Simulation summary

Q: What does r2SCAN meta-GGA give for NdTeF [No. 129]?
A: The root-mean-square displacement of Nd along one axis at 0 K is 0.035 Å, the root-mean-square displacement of Te along one axis at 0 K is 0.037 Å and the root-mean-square displacement of F along one axis at 0 K is 0.066 Å.

Q: What does r2SCAN+rVV10 give for NbSe2Cl2 [P-1]?
A: The root-mean-square displacement of Nb along one axis at 0 K is 0.035 Å, the root-mean-square displacement of Se along one axis at 0 K is 0.044 Å and the root-mean-square displacement of Cl along one axis at 0 K is 0.054 Å.

Q: What does r2SCAN meta-GGA give for the bismuth magnesium palladium oxide Bi2MgPdO6 [No. 14]?
A: The root-mean-square displacement of Bi along one axis at 0 K is 0.031 Å, the root-mean-square displacement of Mg along one axis at 0 K is 0.050 Å, the root-mean-square displacement of Pd along one axis at 0 K is 0.029 Å and the root-mean-square displacement of O along one axis at 0 K is 0.057 Å.

Task: estimate the r2SCAN meta-GGA result for the barium yttrium fluoride BaY2F8 [No. 12].
Answer: root-mean-square displacement of Ba along one axis at 0 K 0.038 Å, root-mean-square displacement of Y along one axis at 0 K 0.035 Å and root-mean-square displacement of F along one axis at 0 K 0.063 Å

Q: What does r2SCAN+U give for the calcium cobalt fluoride CaCoF6 [No. 148]?
A: The root-mean-square displacement of Ca along one axis at 0 K is 0.055 Å, the root-mean-square displacement of Co along one axis at 0 K is 0.041 Å and the root-mean-square displacement of F along one axis at 0 K is 0.070 Å.

Q: What does r2SCAN meta-GGA give for MgO [R-3m]?
A: The root-mean-square displacement of Mg along one axis at 0 K is 0.047 Å and the root-mean-square displacement of O along one axis at 0 K is 0.051 Å.

Task: estimate the r2SCAN meta-GGA result for tremolite Ca2Mg5Si8O22(OH)2.
Answer: root-mean-square displacement of Ca along one axis at 0 K 0.049 Å, root-mean-square displacement of Mg along one axis at 0 K 0.049 Å, root-mean-square displacement of H along one axis at 0 K 0.144 Å, root-mean-square displacement of Si along one axis at 0 K 0.040 Å and root-mean-square displacement of O along one axis at 0 K 0.055 Å

Task: estimate the r2SCAN meta-GGA result for CsK2Yb(PO4)2 [No. 164].
Answer: root-mean-square displacement of Cs along one axis at 0 K 0.046 Å, root-mean-square displacement of K along one axis at 0 K 0.062 Å, root-mean-square displacement of Yb along one axis at 0 K 0.031 Å, root-mean-square displacement of P along one axis at 0 K 0.040 Å and root-mean-square displacement of O along one axis at 0 K 0.067 Å

Task: estimate the r2SCAN+U result for the iron oxide Fe14O15 [No. 2].
Answer: root-mean-square displacement of Fe along one axis at 0 K 0.042 Å and root-mean-square displacement of O along one axis at 0 K 0.055 Å

Task: estimate the r2SCAN+U result for Mg3FeSi2O8 [No. 26].
Answer: root-mean-square displacement of Mg along one axis at 0 K 0.050 Å, root-mean-square displacement of Fe along one axis at 0 K 0.041 Å, root-mean-square displacement of Si along one axis at 0 K 0.040 Å and root-mean-square displacement of O along one axis at 0 K 0.053 Å

Task: estimate the r2SCAN meta-GGA result for the hafnium zirconium oxide HfZrO4 [No. 14].
Answer: root-mean-square displacement of Hf along one axis at 0 K 0.028 Å, root-mean-square displacement of Zr along one axis at 0 K 0.034 Å and root-mean-square displacement of O along one axis at 0 K 0.055 Å

Q: What does r2SCAN+rVV10 give for arsenolamprite (As)?
A: The root-mean-square displacement of As along one axis at 0 K is 0.045 Å.

Q: What does r2SCAN meta-GGA give for HfMn6Ge6 [P6/mmm]?
A: The root-mean-square displacement of Hf along one axis at 0 K is 0.031 Å, the root-mean-square displacement of Mn along one axis at 0 K is 0.038 Å and the root-mean-square displacement of Ge along one axis at 0 K is 0.039 Å.

Task: estimate the r2SCAN+rVV10 result for the zinc indium gallium telluride ZnInGaTe4 [No. 82].
Answer: root-mean-square displacement of Zn along one axis at 0 K 0.051 Å, root-mean-square displacement of In along one axis at 0 K 0.043 Å, root-mean-square displacement of Ga along one axis at 0 K 0.046 Å and root-mean-square displacement of Te along one axis at 0 K 0.041 Å

Q: What does r2SCAN+rVV10 give for rock-salt PbPo?
A: The root-mean-square displacement of Pb along one axis at 0 K is 0.044 Å and the root-mean-square displacement of Po along one axis at 0 K is 0.038 Å.

Task: estimate the r2SCAN+U result for the yttrium cobalt titanium oxide Y2CoTiO6 [No. 14].
Answer: root-mean-square displacement of Y along one axis at 0 K 0.037 Å, root-mean-square displacement of Co along one axis at 0 K 0.039 Å, root-mean-square displacement of Ti along one axis at 0 K 0.038 Å and root-mean-square displacement of O along one axis at 0 K 0.055 Å

Task: estimate the r2SCAN meta-GGA result for MnFe15 intermetallic [No. 221].
Answer: root-mean-square displacement of Mn along one axis at 0 K 0.041 Å and root-mean-square displacement of Fe along one axis at 0 K 0.039 Å

Task: estimate the r2SCAN meta-GGA result for the gallium tantalum oxide GaTaO4 [No. 30].
Answer: root-mean-square displacement of Ga along one axis at 0 K 0.037 Å, root-mean-square displacement of Ta along one axis at 0 K 0.027 Å and root-mean-square displacement of O along one axis at 0 K 0.052 Å

Q: What does r2SCAN meta-GGA give for LaAsS [Pnma]?
A: The root-mean-square displacement of La along one axis at 0 K is 0.034 Å, the root-mean-square displacement of As along one axis at 0 K is 0.043 Å and the root-mean-square displacement of S along one axis at 0 K is 0.050 Å.

Q: What does r2SCAN meta-GGA give for Li8TaO6 [P-1]?
A: The root-mean-square displacement of Li along one axis at 0 K is 0.081 Å, the root-mean-square displacement of Ta along one axis at 0 K is 0.028 Å and the root-mean-square displacement of O along one axis at 0 K is 0.056 Å.

Q: What does r2SCAN+rVV10 give for PtSn3S8 [R-3m]?
A: The root-mean-square displacement of Pt along one axis at 0 K is 0.029 Å, the root-mean-square displacement of Sn along one axis at 0 K is 0.038 Å and the root-mean-square displacement of S along one axis at 0 K is 0.049 Å.

Q: What does r2SCAN meta-GGA give for Ba3Sc2O5F2 [I4/mmm]?
A: The root-mean-square displacement of Ba along one axis at 0 K is 0.037 Å, the root-mean-square displacement of Sc along one axis at 0 K is 0.039 Å, the root-mean-square displacement of O along one axis at 0 K is 0.061 Å and the root-mean-square displacement of F along one axis at 0 K is 0.075 Å.

Task: estimate the r2SCAN+rVV10 result for the rubidium gadolinium selenide RbGdSe2 [No. 166].
Answer: root-mean-square displacement of Rb along one axis at 0 K 0.051 Å, root-mean-square displacement of Gd along one axis at 0 K 0.036 Å and root-mean-square displacement of Se along one axis at 0 K 0.043 Å

Q: What does r2SCAN+rVV10 give for the calcium bismuth telluride Ca4Bi2Te [No. 122]?
A: The root-mean-square displacement of Ca along one axis at 0 K is 0.056 Å, the root-mean-square displacement of Bi along one axis at 0 K is 0.035 Å and the root-mean-square displacement of Te along one axis at 0 K is 0.042 Å.

Q: What does r2SCAN meta-GGA give for the hafnium nickel palladium arsenide Hf3NiPd3As4 [No. 6]?
A: The root-mean-square displacement of Hf along one axis at 0 K is 0.031 Å, the root-mean-square displacement of Ni along one axis at 0 K is 0.046 Å, the root-mean-square displacement of Pd along one axis at 0 K is 0.038 Å and the root-mean-square displacement of As along one axis at 0 K is 0.038 Å.

Q: What does r2SCAN+rVV10 give for CaSnS2F [No. 129]?
A: The root-mean-square displacement of Ca along one axis at 0 K is 0.049 Å, the root-mean-square displacement of Sn along one axis at 0 K is 0.039 Å, the root-mean-square displacement of S along one axis at 0 K is 0.056 Å and the root-mean-square displacement of F along one axis at 0 K is 0.059 Å.

Q: What does r2SCAN meta-GGA give for the magnesium tin selenide MgSnSe2 [No. 166]?
A: The root-mean-square displacement of Mg along one axis at 0 K is 0.066 Å, the root-mean-square displacement of Sn along one axis at 0 K is 0.047 Å and the root-mean-square displacement of Se along one axis at 0 K is 0.048 Å.

Q: What does r2SCAN meta-GGA give for Ti2Bi intermetallic [No. 139]?
A: The root-mean-square displacement of Ti along one axis at 0 K is 0.046 Å and the root-mean-square displacement of Bi along one axis at 0 K is 0.032 Å.

Task: estimate the r2SCAN meta-GGA result for Mg2In intermetallic [No. 189].
Answer: root-mean-square displacement of Mg along one axis at 0 K 0.066 Å and root-mean-square displacement of In along one axis at 0 K 0.045 Å

Task: estimate the r2SCAN meta-GGA result for olivine Er2ZnS4.
Answer: root-mean-square displacement of Er along one axis at 0 K 0.036 Å, root-mean-square displacement of Zn along one axis at 0 K 0.049 Å and root-mean-square displacement of S along one axis at 0 K 0.051 Å

Q: What does r2SCAN+rVV10 give for ZrGeTeSe3 [Cmc21]?
A: The root-mean-square displacement of Zr along one axis at 0 K is 0.037 Å, the root-mean-square displacement of Ge along one axis at 0 K is 0.043 Å, the root-mean-square displacement of Te along one axis at 0 K is 0.040 Å and the root-mean-square displacement of Se along one axis at 0 K is 0.043 Å.

Task: estimate the r2SCAN+rVV10 result for InSiSe3 [No. 162].
Answer: root-mean-square displacement of In along one axis at 0 K 0.043 Å, root-mean-square displacement of Si along one axis at 0 K 0.049 Å and root-mean-square displacement of Se along one axis at 0 K 0.044 Å